Computed values

Nb2GaC MAX phase (P63/mmc), +2.4% biaxial strain in the (11-20) plane | r²SCAN | density of states within about 0.2 eV of the Fermi level 0.438 states/eV per atom | energy relative to the unstrained cell 17.82 meV/atom | mean in-plane stress, positive in tension 8.009 GPa
post-perovskite MgSiO3 | r²SCAN | lattice constant a 2.684 Å | lattice constant b 9.080 Å | lattice constant c 6.650 Å | density 4.114 g/cm³ | mean distance to the nearest neighbour 1.843 Å | shortest distance from Mg to its first shell of neighbours 2.026 Å; vs measured: MgSiO3 (orthoenstatite, Pbca): density = 3.209 g/cm³
RuSe2 (Pa-3) | mBEEF (remark: doubtful: it includes the strain energy of another functional's geometry) | formation energy -0.42 eV/atom; vs measured: formation enthalpy = -161.5 kJ/mol, or -0.5579 eV/atom (pyrite type, 298 K)
calcium tin antimonide CaSn2Sb (#123) | PBEsol | density of states within about 0.2 eV of the Fermi level 0.507 states/eV per atom